{"compound": "PtPdAl", "space_group": "Pnma, orthorhombic", "system": "Zn-on-Al substitution (ZnAl), on 1 of 8 sublattice sites", "method": "PET-OMat-S (machine-learned potential)", "substitutional energy [eV]": 1.2}
{"compound": "Ca₂MgAg₄Al₃", "space_group": "P-4m2, tetragonal", "method": "DFT-HSE06", "E_f [eV/atom]": -0.2}